bare monoclinic HfO2(001), surface Hf atom (bonded to 6 O, and to F of the adsorbate; 1.0 Å below the adsorbate-free surface's top heavy atom) beside reacted ClF3 (split into ClF (on O) and 2 × F (on Hf)), coverage 0.95 per nm² by HSE06 ΔSCF on r2SCAN+rVV10 geometries (remark: its lab check passed, but had no case like this; the surface is metastable, as it has a lower form; its calibration, in a metal, may not carry over; other products may be lower; less sure for a transition metal in a compound) => Hf 4f7/2 core ionization energy (relative to the vacuum level of the surface with no adsorbate, calibrated using one experimental peak) 22.08 eV